Simulation summary

gas-phase protolysis TaH3Cp2 + CH3OH → TaH2(CH3O)Cp2 + H2 / ωB97M-V//ωB97X-D3(BJ) / κ_Eck at 100 °C for the highest-lying TS: 1.5 / κ_Eck at 200 °C for the highest-lying TS: 1.3 / κ_Eck at 300 °C for the highest-lying TS: 1.2 / κ_Eck at 400 °C for the highest-lying TS: 1.1
TaN (P-62m), Ag on Ta's site, the lowest of the inequivalent sites, rich limits set by the pure elements or spontaneous vacancies, ignoring other compounds / optB86b-vdW on r2SCAN geometries (remark: not checked against measurements; may not be converged with the cell's size) / solution energy of Ag under Ta-rich conditions, relative to bulk Ag: 4.45 eV / solution energy of Ag under N-rich conditions, relative to bulk Ag: 1.77 eV
ZnO (P63mc) with Ta on 1.39% of the Zn sites (5.9×10²⁰ cm⁻³), periodic array of neutral dopants, at the undoped r2SCAN lattice, site symmetry 3m, no spin-orbit coupling / TASK on r2SCAN geometries (remark: not checked against measurements; another form is close in energy, and other methods may prefer it) / doping-induced shift of the lowest sublevel of the split valence band edge: -0.311 eV / spectral weight carried by the lowest component of the split valence band maximum: 15 % / change in energy with doping of the next-to-lowest level arising from valence band edge splitting: 0.044 eV / spectral weight of the second-lowest VBM-derived level: 73 %
O_i point defect near the interface of a-HfO2 on a-InGaZnO4, 1.1 Å into the amorphous HfO2 from interface 2, bonded to 1 Hf + 1 O + 1 Zn at charge +2, bonded to 3 Hf at charge -2, Fermi level at the VBM of amorphous InGaZnO4, against O2 molecules / HSE06 hybrid DFT (remark: one site in one model; its depth differs with its charge; not checked against measurements) / formation energy (q = +2): -1.36 eV / formation energy (q = +1): 0.23 eV
sinoite (disilicon dinitride oxide), F_O–F_O pair, charge state -1, total spin 1/2, point group approx. Cs / DD-PBE0 on HSE06 geometries (remark: this charge is never the stable one) / integrated spin density summed over all F sites: 0.18 electrons / integrated spin density summed over all N sites: 0.20 electrons / integrated spin density summed over all O sites: 0.01 electrons / integrated spin density summed over all Si sites: 0.61 electrons
monoclinic hafnium oxide (P21/c), W_Hf–Zr_Hf pair, charge 0, spin 1, about C1 symmetry, nucleus: Zr with 7 O at 2.04 to 2.27 Å, part of the defect, 3.91 Å from the atom with the most spin / PBEsol on HSE06 geometries / N↑ − N↓ in the atom's Voronoi cell: 0.028 electrons
amorphous Ga-Zn mixed oxide with a molar Ga-to-Zn ratio of 1:2, Ga atom (neighbours O at 1.82, 1.89 and 1.90 Å; H at 1.56 Å; nearest metal Zn at 2.83 Å; 1.56 Å from the defect) at interstitial H (charge -1; as H on metal; nearest metals Ga at 1.6 Å, Ga at 2.4 Å, Zn at 3.0 Å, Zn at 3.2 Å and Zn at 3.3 Å) / HSE06 ΔSCF on r2SCAN geometries (remark: not checked against measurements; a learned potential made the glass; usually not the lowest form at this charge; includes a lasting rearrangement of the glass; without the cell's charged background, about 0.2 eV higher per unit of positive charge) / Ga 2p core-level shift (CLS) from the mean Ga binding energy in the pristine film: -0.25 eV
oxygen interstitial defect in a-In-Ga-O, In/Ga = 1/2, where, in charge state 0, a peroxide bond joins an O with 1.91 and 1.94 Å bonds to Ga and an O with 1.99 and 2.03 Å bonds to Ga, E_F at the conduction band bottom, referenced to half the energy of O2 / r2SCAN meta-GGA (remark: a learned potential made the glass; not checked against measurements, and a related check on crystals missed; a single hole may be bound too weakly; one site in one model; includes a lasting rearrangement of the glass) / defect formation energy, q = -1: 0.12 eV
gas-phase reaction CH3CH2NH2 → C2H4 + NH3 / CCSD(T)//PBE0-D3(BJ) / heat of reaction, ΔH, at 298 K: 56.4 kJ mol⁻¹
bare GaAs(110), surface Ga atom (bonded to 3 As, and to O of the adsorbate; 0.4 Å below the adsorbate-free surface's top heavy atom) beside intact adsorbed RuO4, coverage 0.74 per nm² / HSE06 ΔSCF on r2SCAN+rVV10 geometries (remark: its lab check passed, but had no case like this; partly dissociated, with a bond stretched by over 18%; its calibration, in a metal, may not carry over; a bond of the surface opens) / Ga 2p3/2 binding energy (referenced to the vacuum level of the adsorbate-free surface, calibrated to one measured line): 1121.43 eV
bare w-ZnO(10-10), N atom (in H3N2; bonded to 2 H and N, and to Zn of the surface) of the adsorbed product of the step N2H4 → NHNH2* + H* (N2H4 dissociates at a bond to H), adsorption density 0.75 nm⁻² / r2SCAN ΔSCF on r2SCAN+rVV10 geometries (remark: the product may have lower forms) / N 1s binding energy (referenced to the vacuum level of the adsorbate-free surface, calibrated to one measured line): 405.49 eV
anatase titanium dioxide (I41/amd), Co_Ti center, charge +2, spin 3/2, about C1 symmetry, nucleus: Ti with 6 O at 1.86 to 2.32 Å, 3.13 Å from the atom with the most spin / r2SCAN on HSE06 geometries (remark: not checked against measurements; a lower, rearranged state exists) / quadrupole coupling constant eQV_zz/h for titanium-47: 28.1 MHz
a-InGaZnO (In:Ga:Zn = 10:1:1), O atom (bonded to 4 In; 3.54 Å from the defect) at interstitial H (charge +1; as a hydroxyl; nearest metals Zn at 2.5 Å, In at 2.8 Å, In at 2.9 Å, In at 3.0 Å and In at 3.0 Å) / r2SCAN meta-GGA (remark: not checked against measurements; a learned potential made the glass; the structure isn't a minimum in HSE06; includes a lasting rearrangement of the glass; without the cell's charged background, about 0.2 eV higher per unit of positive charge; with the core hole its sign may differ) / O 1s binding energy shift without final-state effects, relative to the O average in the defect-free film: 0.11 eV / initial-state O 1s core-level binding energy shift relative to the same atom in the defect-free structure: 0.15 eV
the reaction Ru(CH3)(Cp)* → Ru(Cp)* + CH3* on Ru(0001) / harmonic transition-state theory on rev-vdW-DF2 (remark: this method missed its lab check on barriers; the barrier may be far too high, as the top wasn't joined to the reactant; no saddle, as the path falls straight to the products) / log10 k_b (s⁻¹ per site, unit coverages) at 300 °C: 4.7
gaseous Co(CF3)(CO)4, name: tetracarbonyl(trifluoromethyl)cobalt / binary-encounter-Bethe (BEB) theory on Hartree-Fock orbitals with an ωB97M-V threshold (remark: not checked against measurements; its ionization threshold is unsure) / electron-impact total ionization cross section (TICS) at 10 eV: 0.132 Å² / electron-impact total ionization cross section (TICS) at 12 eV: 0.374 Å² / electron-impact total ionization cross section (TICS) at 15 eV: 0.847 Å² / electron-impact total ionization cross section (TICS) at 20 eV: 2.29 Å² / electron-impact total ionization cross section (TICS) at 30 eV: 7.30 Å² / electron-impact total ionization cross section (TICS) at 50 eV: 13.1 Å²
hydrogen interstitial defect in a-Sn-Zn-O, Sn/Zn = 1/2, averaged across sites / HISS + transition-state theory with r2SCAN prefactors (remark: a learned potential made the glass; not checked against measurements; leaves out hops that are too fast for the theory, which lowers the mean) / log10(rate/s⁻¹) at T = 100 °C, Grotthuss-type proton hop from O to O with the lowest barrier, charge +1: 4.3 / log10(rate/s⁻¹) at T = 250 °C, Grotthuss-type proton hop from O to O with the lowest barrier, charge +1: 6.8 / log10(rate/s⁻¹) at T = 400 °C, Grotthuss-type proton hop from O to O with the lowest barrier, charge +1: 8.2
gaseous As(NEtMe)2(OH), name: bis(ethylmethylamino)(hydroxy)arsine / r2SCAN-D4//ωB97X-D3(BJ) (remark: not checked against measurements) / vertical IP: 7.48 eV / adiabatic ionisation potential (AIP): 7.01 eV
amorphous In-Zn mixed oxide with a molar In-to-Zn ratio of 2:1, O atom (bonded to 1 In and 3 Zn; 2.82 Å from the defect) at interstitial H (charge -1; as H on metal; nearest metals In at 1.8 Å, In at 2.0 Å, Zn at 2.9 Å, Zn at 3.1 Å and In at 3.4 Å) / r2SCAN meta-GGA (remark: such values missed their lab check; a learned potential made the glass; usually not the lowest form at this charge) / nuclear quadrupole coupling constant C_Q of ¹⁷O: 1.74 MHz / η (EFG): 0.86
surface reaction SiCl2F_ads → SiCl2_ads + F_ads on tetragonal MoSi2(110) terminated by both Mo and Si atoms / optB88-vdW//rev-vdW-DF2 (remark: not checked against measurements) / energy of reaction with all species adsorbed separately: 0.55 eV
a-InGaZnO (In:Ga:Zn = 3:1:1), In atom (bonded to 6 O at 2.12 to 2.25 Å) (the higher in coupling of 2 such), defect-free, melt-quenched sample 7 / HSE06 on r2SCAN geometries (remark: such values missed their lab check, which had only other elements; a learned potential made the glass) / ¹¹⁵In quadrupole coupling C_Q (eQV_zz/h): 123 MHz
Pd at the bcc Mo Σ17 (530)[001] symmetric tilt grain boundary, Γ = 1/0.87 atoms/nm² / r2SCAN meta-GGA (remark: only its sign was checked against measurements) / Δ(2γ_int) per solute atom in the Rice-Wang model, solute at its most stable site on either fracture surface (negative = embrittling): -0.76 eV / change in work of separation per area, solute in the most favourable surface site on either side of the fracture: -0.14 J m-2
a-InGaZnO (In:Ga:Zn = 4:1:1), O atom (bonded to 4 In; 2.92 Å from the defect) at an O vacancy with one H 2.6 Å away (charge -1; as H on metal; the missing O was bonded to 3 In and 1 Zn; the metals nearest to the vacant site are Ga at 1.7 Å, In at 1.7 Å, In at 2.5 Å, In at 2.9 Å and Zn at 3.2 Å) / r2SCAN meta-GGA (remark: such values missed their lab check; a learned potential made the glass; metals trap two of the electrons, and in HSE06 such forms are almost never as stable as charge +1) / nuclear quadrupole coupling constant C_Q of ¹⁷O: 1.84 MHz / η (EFG): 0.46
gaseous SiH2(OtBu), name: (tert-butoxo)dihydridosilicon / binary-encounter-Bethe (BEB) theory on G0W0 levels//ωB97X-D3(BJ) (remark: not checked against measurements) / electron ionization (EI) cross-section peak energy: 72 eV
amorphous Ga-Zn oxide (Ga:Zn = 1:1), Zn atom (neighbours O at 1.92, 2.02 and 2.19 Å; nearest metal Zn at 2.78 Å; 2.73 Å from the defect) with the most spin in its sphere at an O vacancy holding one H (charge 0; as H on metal; the missing O was bonded to 1 Ga and 3 Zn; nearest metals Zn at 1.7 Å, Zn at 2.0 Å, Ga at 2.2 Å, Zn at 2.7 Å and Zn at 3.0 Å) / r2SCAN meta-GGA (remark: not checked against measurements; a learned potential made the glass; it may ionize in a larger cell; the isotropic part lacks core polarization; this form is never the stable one in HSE06) / ⁶⁷Zn isotropic hyperfine parameter A_iso: 382 MHz / smallest-magnitude principal component of the zinc-67 hyperfine interaction: 371 MHz / ⁶⁷Zn hyperfine coupling A_yy (intermediate-magnitude principal value): 374 MHz / principal ⁶⁷Zn HFCC (largest in magnitude): 399 MHz